First-principles data

Calculations on the (100) facet of Al3AsSb2 (I-4m2) (4.3 Å thick film) with HSE yield a calculated band gap of 2.03 eV. With GGA-PBEsol, we obtain for Zr3Ti3SiAs2 (P-62m) a formation energy of -1.03 eV/atom. Calculations on the (100) surface of MgSeO3 (Pnma) (8.8 Å film) with HSE yield an electron affinity of 2.67 eV. With r²SCAN+D3(BJ), we obtain for Sr8MgIn2 (Immm) a density of states within about 0.4 eV of the Fermi level of 0.783 states/eV per atom.